Computed values

Pb2RuSnO6 [P4/mmm]
functional: MACE-MPA-0 (machine-learned potential)
volume per atom: 13.4 Å³ per atom

GaAlAsSb [R3m]
functional: DFT (r2SCAN)
remark: without LO-TO splitting
top zone-centre optical mode: 325 1/cm